SrY2S3 (P-3m1) by MS-B86bl -> density of states N(E) averaged over approximately E_F ± 0.2 eV 0.317 states/eV per atom
InGa2Sb3 (C2221), (010) surface, 9.4 Å film by PBEsol (remark: doubtful: the cells may differ in a second way, such as a distortion that only some of them made, so their differences needn't come from the stated change) -> density of states N(E) averaged over approximately E_F ± 0.2 eV 0.385 states/eV per atom
Ru5Pt2 (Immm) by r2SCAN -> density of states N(E) averaged over approximately E_F ± 0.2 eV 1.006 states/eV per atom
Ag2HgSiSe3Te (Cm) by vdW-DF2 -> density of states N(E) averaged over approximately E_F ± 0.2 eV 0.055 states/eV per atom
TiHg (P4/mmm), (110)-oriented surface, film 12.7 angstroms in thickness by PBEsol (remark: doubtful) -> density of states N(E) averaged over approximately E_F ± 0.2 eV 0.922 states/eV per atom, spin polarisation near the Fermi level -6.88 %, largest local magnetic moment (spin contribution) 1.047 Bohr magnetons
TaMoN2 (P-6m2), (11-20)-oriented surface, film 7.2 angstroms in thickness by r2SCAN+SOC -> density of states N(E) averaged over approximately E_F ± 0.2 eV 0.531 states/eV per atom
MnCu4In (P6_3mc), (10-10)-oriented surface, film 4.2 angstroms in thickness by HSE06 -> density of states N(E) averaged over approximately E_F ± 0.2 eV 0.388 states/eV per atom, spin polarisation near the Fermi level -3.89 %
Zr4N (Cmce), (110) surface, 5.6 Å film by r2SCAN+rVV10 -> density of states N(E) averaged over approximately E_F ± 0.2 eV 1.027 states/eV per atom
BaCaZn, (100)-oriented film, about 14 Å thick, orientation given in the ordered crystal's axes, with strontium in place of the outermost calcium by r2SCAN -> density of states N(E) averaged over approximately E_F ± 0.2 eV 0.938 states/eV per atom
CoPdP (P4/nmm), (100)-oriented surface, film 7.1 angstroms in thickness by PBEsol (remark: doubtful) -> density of states N(E) averaged over approximately E_F ± 0.2 eV 0.605 states/eV per atom
In4Bi (C2/m) by rMS-RPBEl -> density of states N(E) averaged over approximately E_F ± 0.2 eV 0.452 states/eV per atom
Sc2Ni2Si (C2/c), (010)-oriented surface, film 10.0 angstroms in thickness by PBEsol -> density of states N(E) averaged over approximately E_F ± 0.2 eV 0.736 states/eV per atom
Sc6RuGa2 (P-62m), (10-10)-oriented surface, film 19.8 angstroms in thickness by PBEsol -> density of states N(E) averaged over approximately E_F ± 0.2 eV 1.301 states/eV per atom
Ti2Ir3Sn2 (R3m), (11-20)-oriented surface, film 11.0 angstroms in thickness by r2SCAN -> density of states N(E) averaged over approximately E_F ± 0.2 eV 0.354 states/eV per atom
ScSnTe (P4/nmm) by r2SCAN -> density of states N(E) averaged over approximately E_F ± 0.2 eV 0.453 states/eV per atom
CoPt4Cu5 (P-1), (001)-oriented surface, film 11.3 angstroms in thickness by HSE06 -> density of states N(E) averaged over approximately E_F ± 0.2 eV 0.276 states/eV per atom, spin polarisation near the Fermi level -11.92 %, largest local magnetic moment (spin contribution) 2.498 Bohr magnetons
HfTi4N5 (I4/mmm), (110) surface, 4.3 Å film by TM (remark: doubtful) -> density of states N(E) averaged over approximately E_F ± 0.2 eV 0.548 states/eV per atom
scandium monotelluride (ScTe) (P4/nmm), (110)-oriented surface, film 5.6 angstroms in thickness by r2SCAN -> density of states N(E) averaged over approximately E_F ± 0.2 eV 0.655 states/eV per atom
TaNiGe (Pnma), (100)-oriented surface, film 9.3 angstroms in thickness by HSE06 -> density of states N(E) averaged over approximately E_F ± 0.2 eV 0.625 states/eV per atom
MgScCu2, (10-10)-oriented film, about 11 Å thick, orientation given in the ordered crystal's axes, with palladium in place of the outermost copper by r2SCAN -> density of states N(E) averaged over approximately E_F ± 0.2 eV 0.597 states/eV per atom
TiMo2SiC4 (P3m1), (11-20)-oriented surface, film 6.6 angstroms in thickness by PBEsol -> density of states N(E) averaged over approximately E_F ± 0.2 eV 0.366 states/eV per atom
LaRhPdIn2 (P4/nmm), (100)-oriented surface, film 4.5 angstroms in thickness by r2SCAN -> density of states N(E) averaged over approximately E_F ± 0.2 eV 0.547 states/eV per atom
Fe7Co2 (P-3m1) by PBEsol (remark: doubtful) -> density of states N(E) averaged over approximately E_F ± 0.2 eV 0.651 states/eV per atom, spin polarisation near the Fermi level 17.00 %
Ta5W (P4/mmm), (110)-oriented surface, film 9.2 angstroms in thickness by r2SCAN (remark: doubtful) -> density of states N(E) averaged over approximately E_F ± 0.2 eV 0.918 states/eV per atom
Ti5Nb (Amm2), (010)-oriented surface, film 4.9 angstroms in thickness by HSE06 -> density of states N(E) averaged over approximately E_F ± 0.2 eV 1.093 states/eV per atom
Ca4Ga2Al (R-3m), (0001)-oriented surface, film 16.7 angstroms in thickness by PBEsol -> density of states N(E) averaged over approximately E_F ± 0.2 eV 0.564 states/eV per atom
FeZn2 (I41/amd), (001) surface, 21.8 Å film by HSEsol -> density of states N(E) averaged over approximately E_F ± 0.2 eV 0.210 states/eV per atom, spin polarisation near the Fermi level 1.86 %, largest local magnetic moment (spin contribution) 3.023 Bohr magnetons
CaAu4Cd2 (I4/mmm), (100) surface, 3.5 Å film by r2SCAN (remark: doubtful) -> density of states N(E) averaged over approximately E_F ± 0.2 eV 0.473 states/eV per atom
Au2Ag3, (100)-oriented film, approximately 10 Å thick, with Cu on the outermost Ag sites by PBEsol (remark: doubtful) -> density of states N(E) averaged over approximately E_F ± 0.2 eV 0.281 states/eV per atom
Sr2In3 (Fdd2), (100)-oriented surface, film 5.6 angstroms in thickness by HSE06 -> density of states N(E) averaged over approximately E_F ± 0.2 eV 0.632 states/eV per atom
SrAg3Ga (I4mm) by r2SCAN -> density of states N(E) averaged over approximately E_F ± 0.2 eV 0.446 states/eV per atom
BaSbAs (P2_1/m), (010)-oriented surface, film 8.5 angstroms in thickness by HSE06 (remark: doubtful) -> density of states N(E) averaged over approximately E_F ± 0.2 eV 0.313 states/eV per atom